| Formula | Symmetry | System | Method | Remark | Result |
|---|---|---|---|---|---|
| surface reaction SiO(ads) → O(ads) + Si(ads) on Al-terminated Al$_{3}$Ti(110) | - | - | rev-vdW-DF2 | not checked against measurements | Δ$_{r}$E for separately adsorbed species -0.85 eV |
| loss of a neutral V atom on electron ionization of gaseous V(SH) to leave SH⁺ and 2 free electrons | - | - | CCSD(T)//ωB97X-D3(BJ) | not checked against measurements; a ground state's spin is unsure | thermochemical reaction threshold ΔE(0 K) 13.40 eV |
| a 5-layer stack of WSe2 in AbA BcB CbC BaB AcA stacking | - | sites lettered from the bottom, anions in capitals | HSE06 on r2SCAN+rVV10 geometries | not checked against measurements | zone-center VBM energy with the top-side vacuum level set to zero -5.311 eV; wavefunction weight on layer 1 from the bottom at the valence band edge E$_{v}$ 2 %; wavefunction weight on layer 2 from the bottom at the valence band edge E$_{v}$ 14 %; wavefunction weight on layer 3 from the bottom at the valence band edge E$_{v}$ 32 %; wavefunction weight on layer 4 from the bottom at the valence band edge E$_{v}$ 39 %; wavefunction weight on layer 5 from the bottom at the valence band edge E$_{v}$ 13 % |
| lone ruthenium atom on a free-standing one-layer 1H-TaS$_{2}$ membrane with one missing S atom in the top face | - | - | r2SCAN+rVV10 on rev-vdW-DF2 geometries | not checked against measurements; noisy, as this method makes the sheet falsely magnetic | permeation barrier across the sheet, referenced to the lowest-energy site 2.19 eV |
| clean (100)-oriented TiN surface | - | reaction MoOCl4 → MoOCl3* + Cl* at a full inhibitor layer of acetylacetone (enol) (bound by Hacac → C5H7O2* + ½ H2; 3.4 per nm²), 1.78 nm² cell | r2SCAN+rVV10 | not checked against measurements; a product has no bond to the surface, and might desorb; its electronic state is in doubt | ΔE$_{r}$ for forming the adsorbed products from the non-interacting reactants -2.29 eV |
| O vacancy with added N near the amorphous Al$_{2}$O$_{3}$/amorphous InGa$_{3}$Zn$_{2}$O$_{8}$ interface | - | 0.8 Å into the amorphous InGa3Zn2O8 from interface 2 | r2SCAN | one site in one model; not checked against measurements | binding energy E$_{b}$ referenced to an isolated N atom, positive for a bound state, with the defect charge unchanged at 0 5.37 eV |
| initially bare Ir(111), after adsorbing 1.3 I per nm² | - | 0.76 nm² cell | r2SCAN+rVV10 | - | ⟨q$_{Bader}$⟩ before modification, surface Ir sites taking up 1 added I -0.07 e; mean atoms-in-molecules (AIM) Bader charge after the modification for surface Ir having 1 added I in its coordination shell -0.06 e; average initial length of the Ir–Ir back bonds left unbroken by the modification, for surface Ir atoms that bond to 1 added I 2.699 Å; mean interatomic distance along intact Ir–Ir back bonds in the modified surface, for surface Ir binding 1 added I 2.726 Å |
| methylated amorphous SiO2 (a model of SiOCH), with 2.8 Si-CH3 and 1.4 OH per nm² | - | reaction [CHO2]* + Ru(EtCp)2 → EtCp* + [CHO2]Ru(EtCp) (Ru(EtCp)2 = bis(ethylcyclopentadienyl)ruthenium) at a full inhibitor layer of HCOOH (bound by HCOOH + OH* → CHO2* + H2O; 1.4 per nm²), 1.45 nm² cell, gas at 10 Pa | transition-state theory on rev-vdW-DF2//r2SCAN+rVV10 | not checked against measurements; from a constrained structure, not a true saddle; one patch of a glass that a learned potential made; the slab may have a lower form; with estimated vibrations | activation energy for reaction out of the adsorbed state from the Arrhenius equation at 250 °C 3.23 eV; log k (base 10, k in s⁻¹) for the surface reaction from the adsorbed state at 250 °C -17.9; log k$_{b}$ (base 10, backward reaction, s⁻¹) at 250 °C 2.6; log10 of the reactive sticking coefficient at 250 °C -31.3 |
| N replacing O near the interface of an amorphous Al$_{2}$O$_{3}$ layer on amorphous InGaZnO$_{4}$ | - | 2.5 Å into the amorphous InGaZnO4 from interface 1 | HSE06 | one site in one model; the glass itself may hold the carrier; includes a wider rearrangement of the stack; this method missed its lab check | (+1/-1) charge transition level above the VBM of amorphous InGaZnO$_{4}$ 1.89 eV |
| 8-layer WS$_{2}$ with AbA BcB CaC AbA BcB CaC AbA BcB stacking | - | sites lettered from the bottom, anions in capitals | LDA | not checked against measurements; the LDA lacks long-range dispersion | interlayer binding energy per interface 12.10 meV/Å² |
| the gas-phase dissociation GaMe2(hfac)⁺ → GaMe(hfac) + CH3⁺ | - | hfac: hexafluoroacetylacetonato | ωB97M-V//ωB97X-D3(BJ) | not checked against measurements | dissociation energy D_0 3.71 eV |
| short-circuited thin-film capacitor of (001)-oriented P4mm PbTiO$_{3}$ contacted by the SrO planes of two SrRuO$_{3}$(001) electrodes | - | 17 cation planes thick, ending in TiO2, at -2% biaxial strain, cubic perovskite SrRuO3 strained to fit the film, abrupt single-domain model | RPBE on r2SCAN+rVV10 geometries | not checked against measurements; sensitive to spin; carriers spilled into the film in r2SCAN+rVV10, so barriers and fields reflect a pinned band edge, not the interface | electric field across the film thickness (negative when opposing the polarisation) -6.0 MV/cm |
| amorphous In-Ga-Zn oxide (In:Ga:Zn = 4:1:1) | - | O atom (bonded to 4 In at 2.17 to 2.53 Å), defect-free, quenched sample 1 | LAK on r2SCAN geometries | such values missed their lab check; a learned potential made the glass | NQCC C_Q for ¹⁷O 5.16 MHz |
| amorphous Al2O3 with 7.2 OH per nm² | - | reaction O-H* + MoO2Cl2 → O-MoO2Cl* + HCl at a full inhibitor layer of (diethylamino)trimethylsilane (bound by SiMe3(NEt2) + H* → SiC3H9* + C4H11N; 2.7 per nm²), less one molecule per cell,, 1.11 nm² cell | r2SCAN+rVV10 | not checked against measurements; one patch of a glass that a learned potential made; the slab has a lower form | TS energy relative to separated reactants -0.07 eV; E$_{TS}$ − E$_{IS}$, with the adsorbed state as initial state (IS) 1.18 eV; ΔE$_{r}$ for forming the adsorbed products from the non-interacting reactants -0.63 eV; net reaction energy with reactants and products at infinite separation -0.24 eV |
| gas-phase dissociation Co(CO)2(NO)(NCMe)⁻ → Co(CO)2(NO)⁻ + MeCN | - | NCMe: acetonitrile | ωB97M-V//ωB97X-D3(BJ) | not checked against measurements; spin-contaminated; the ion is at best metastable | dissociation energy D_0 -0.54 eV |
| gaseous WO2⁺ | - | doublet, cation of: tungsten dioxide | ωB97X-D3(BJ) | - | net Hirshfeld charge on the W atom 1.32 e; Hirshfeld partial charge on each oxygen atom -0.16 e; net Hirshfeld spin population at the W site 1.03; Hirshfeld spin on each O -0.02 |
| gaseous MoCpCl | - | name: chloro(cyclopentadienyl)molybdenum | binary-encounter-Bethe (BEB) theory on Hartree-Fock orbitals with an ωB97M-V threshold | not checked against measurements; Hartree-Fock's electronic state may differ from DFT's | rate coefficient for ionization by electron impact (Maxwell–Boltzmann distribution, k_BT_e = 2 eV) 9.4e-16 m³/s; rate coefficient for ionization by electron impact (Maxwell–Boltzmann distribution, k_BT_e = 3 eV) 5.8e-15 m³/s; rate coefficient for ionization by electron impact (Maxwell–Boltzmann distribution, k_BT_e = 5 eV) 3.1e-14 m³/s; rate coefficient for ionization by electron impact (Maxwell–Boltzmann distribution, k_BT_e = 10 eV) 1.4e-13 m³/s |
| solid Ga(C4H10NO)(Me)2 (C4H10NO has SMILES CNCCC[O-]) | - | molecular crystal, space group P21, 2 formula units per primitive cell | rev-vdW-DF2 | this method missed its lab check on differences between like compounds; melting and decomposition are ignored; this method overstates metal-organics' vapor pressures, on average over tenfold; this functional's sublimation energies depend on the pseudopotentials | vapour pressure at 25 °C expressed as log₁₀(p/Pa) -3.5; vapour pressure at 100 °C expressed as log₁₀(p/Pa) 0.5; vapour pressure at 150 °C expressed as log₁₀(p/Pa) 2.3; vapour pressure at 200 °C expressed as log₁₀(p/Pa) 3.8; temperature at which the vapour pressure of the solid reaches 1 Torr 417 K |
| parallel bilayer of boron phosphide on WS2 midway between AbA Bc and AbA Ca stacking | - | sites lettered from the bottom, anions in capitals, strained to a common lattice | r2SCAN+rVV10 | not checked against measurements | energy relative to AbA Bc stacking 24.42 meV per unit cell; spacing of the atomic planes bounding the van der Waals gap 3.548 Å; electrostatic potential offset between vacuum plateaus (top minus bottom) 122.4 mV |
| ZnO | P6$_{3}$mc | wurtzite structure, in tension along [0001], other stresses relaxed | r2SCAN | - | tensile Cauchy stress σ at a strain of 15% 27.0 GPa; tensile Cauchy stress σ at a strain of 16.6% 28.0 GPa; tensile Cauchy stress σ at a strain of 17.5% 27.6 GPa; tensile Cauchy stress σ at a strain of 18.1% 27.1 GPa; tensile Cauchy stress σ at a strain of 18.8% 23.7 GPa; tensile Cauchy stress σ at a strain of 20% 5.53 GPa |
| amorphous In-Ga oxide (In:Ga = 3:1) | - | O atom (bonded to 3 In and 1 Ga; 3.26 Å from the defect) at an O vacancy (charge 0; the missing O was bonded to 2 In and 1 Ga; nearest metals Ga at 1.6 Å, In at 2.2 Å, In at 2.6 Å, Ga at 3.0 Å and In at 3.6 Å) | r2SCAN | not checked against measurements; a learned potential made the glass; with the core hole its sign may differ | ΔE$_{B}$(O 1s, initial state) with respect to the pristine-film O average -0.12 eV; O 1s binding energy shift without final-state effects, relative to the same atom in the absence of the defect -0.08 eV |
| the reaction SiH3N(CH3)2* → SiH2N(CH3)2* + H* on Si-terminated Mo3Si(110) | - | - | RPBE//rev-vdW-DF2 | the top lies below the separated reactants or products | activation energy from the adsorbed reactant 0.13 eV; apparent activation barrier, referenced to the gas-phase reactant -0.97 eV |
| Rh | Fm-3m | under a constant hydrostatic tension of 2 GPa, in tension along [111], other stresses relaxed, stress and strain counted from the hydrostatic state | r2SCAN | run without spin, though a magnetic state lies lower at the highest stress; past the first instability in r2SCAN | strain perpendicular to both the pulling direction and [1$\bar{1}$0] at 10% axial extension -1.6 %; strain perpendicular to both the pulling direction and [1$\bar{1}$0] at 12.5% axial extension -1.9 %; strain perpendicular to both the pulling direction and [1$\bar{1}$0] at 15% axial extension -2.2 %; strain perpendicular to both the pulling direction and [1$\bar{1}$0] at 17.5% axial extension -2.5 %; strain perpendicular to both the pulling direction and [1$\bar{1}$0] at 20% axial extension -2.7 %; strain perpendicular to both the pulling direction and [1$\bar{1}$0] at 22.5% axial extension -3.0 % |
| single gas-phase pair of neutral Fe and Y atoms | - | lowest electronic state found, relative to the separate atoms | scalar-relativistic LDA | not checked against measurements | interaction energy at a separation of 2 Å -4.172 eV |